Computed values

crystal & space group & system & theory & remark & change in zinc 2p binding energy from its perfect-crystal value [eV] \\
\hline
InGaZnO$_{4}$ (IGZO) & P2/m & oxygen interstitial, Ga and Zn ordered in rows, charge -2, atom: Zn with 6 O at 2.01 to 2.38 Å, 2.1 Å from the defect & HSE06 ΔSCF on r²SCAN geometries & such values missed their lab check, which had only other elements & -0.97 \\